As_i in GaAs (gallium arsenide) (charge 0, spin 1/2, about Cs symmetry, nucleus: As with 3 Ga at 2.35 to 2.73 Å and 1 As at 2.38 Å, part of the defect and with the most spin) was studied in HSE06, where its ⁷⁵As NQCC equals -157 MHz, its asymmetry parameter of the electric-field-gradient (EFG) tensor equals 0.12, its N↑ − N↓ in the atom's Voronoi cell equals 0.402 electrons, its integrated s spin density inside the atomic PAW sphere equals 0.002 electrons, its PAW-sphere p spin population of the atom equals 0.209 electrons and its d contribution to the site's PAW-sphere spin magnetisation equals 0.001 electrons. the reactant complex of the gas-phase abstraction Ru(dmbd)(CO)3 + OH → Ru(CH3C(CH2)C(CH2)CH2)(CO)3 + H2O (doublet; dmbd: 2,3-dimethylbutadiene) was studied in PBE0-D3(BJ)//ωB97X-D3(BJ) (remark: not checked against measurements), where its enthalpy relative to the separated reactants at 298 K equals -49.9 kJ mol⁻¹. Ti-site Os at an ⟨a⟩ edge dislocation of the prismatic slip system in Ti (titanium) (P63/mmc, no. 194) (Burgers vector b = 1/3⟨11-20⟩, dislocation line ∥ [0001], glide plane (1-100), defect spacing along the line 9.2 Å) was studied in GGA-PBEsol, where its nearest-neighbor distance of Os in the bulk equals 2.58 Å and its Löwdin partial charge of Os in bulk material equals -0.09 e. Within r²SCAN+rVV10, tetragonal (P42/nmc) HfO2 with Lu on 6.25% of the cation sites and Ta on 6.25% of the cation sites (stress-free, one quasi-random Hf28Lu2Ta2O64 cell) (remark: not checked against measurements; the tetragonal cell is distorted, and is tetragonal only on average) is found to have a short lattice constant of the pseudocubic cell of 5.063 Å, an intermediate pseudocubic lattice constant of 5.065 Å and a largest pseudocubic lattice parameter of 5.182 Å. Within r²SCAN, the Σ9 (771)/(-5-57) asymmetrical [1-10] tilt grain boundary in fcc copper (remark: a lower structure may exist; may depend on the cell's size) is found to have a shortest Cu–Cu interatomic distance of 2.34 Å. the aqueous cleavage of the Si-N bond of Si(OH)2-NH in the ring Si(OH)2NH(SiH2NH)2 (a cluster model of silicon nitride) by HF with H3O⁺ (3 additional explicit water molecules, 1 M preassociated etchant, associative pathway) was studied in LC-ωPBE-D3(BJ)/SMD//B3LYP-D4 (remark: this method missed its lab check; ωB97M-V's Si-N barriers are far below those from measured etch rates), where its ΔG‡(25 °C, largest rise from reactants or any earlier minimum) equals 23.3 kJ mol⁻¹ and its log10 k (Eyring, per bond, k in s⁻¹, 25 °C, 1 M preassociated etchant) equals 8.7. a polar o-phase (Pca21) Hf0.5Zr0.5O2 (010) film with 6 layers of metal ions and vacuum on both sides (polar axis along c, alternating Hf and Zr planes, 4 H2O adsorbed per 27 Å² surface cell on each side) was studied in r²SCAN+rVV10 (remark: this method missed its lab check), where its E_surf (mean of both faces, relative to the crystal and free H2O at 0 K) equals -0.98 J/m² and its ΔE_ads per H2O vs. the bare slab (exothermic if negative) equals -1.317 eV. Within rev-vdW-DF2//r²SCAN+rVV10, the reaction 1/2 H2(g) → H(surface) on Ni(100) + 16.7 H/nm² (adsorbed on the bare surface) (0.96 nm² supercell) (remark: r2SCAN+rVV10 missed its lab check; its electronic state is in doubt) is found to have an average reaction energy from zero to this coverage of -0.53 eV and a mean reaction energy between 12.5 nm⁻² and this coverage of -0.54 eV. Within PBE0-D3(BJ)//ωB97X-D3(BJ), the gas-phase dissociative electron attachment e⁻ + HN3 → NNN + H⁻ (parent molecule: hydrazoic acid) (remark: not checked against measurements) is found to have a 0 K thermochemical threshold energy of 3.11 eV. Within ωB97M-V/C-PCM//B3LYP-D4, the combined attack of HF(aq) and H3O⁺(aq) that cleaves the Si–N bond in silicon nitride modeled as the cluster Si(NH2)3-NHSi(OH)3 (3 additional explicit water molecules, 1 M preassociated etchant, associative pathway) (remark: this method missed its lab check; the change with temperature is unreliable; probably overstates the barrier, as another protonated group would leave first; another path, with a much lower barrier, may be taken instead; ωB97M-V's Si-N barriers are far below those from measured etch rates) is found to have a log10 k (Eyring, per bond, k in s⁻¹, 80 °C, 1 M preassociated etchant) of -1.0. Within r²SCAN+rVV10, an I atom (bonded to Si; one of 2 alike) of gaseous diiodosilane (SiH2I2) (free gas-phase molecule) is found to have an iodine–silicon bond length of 2.44 Å. Within PBEsol ΔSCF on r²SCAN geometries, the (O_i–As_Si) defect complex in Si (silicon) (charge +1, atom: O with 2 Si at 1.60 to 1.63 Å, part of the defect) (remark: such values missed their lab check; one k-point can split like atoms by about 0.3 eV) is found to have an O 1s binding energy minus that of interstitial oxygen in charge state 0 of 0.47 eV.